Within PBE, fluorite SrCl₂ (constrained to the BaCl₂ lattice) is found to have a hole effective mass m_h* harmonically averaged over directions of 1.334 m_0. WMoS2Se2 in P-3m1 (+0.5% uniaxial strain along [1-100]) was studied in GFN1-xTB (tight binding) (remark: doubtful: it relaxed to a cell whose proportions differ from the given one's by over 8%), where its average electron effective mass equals 0.63 m_0.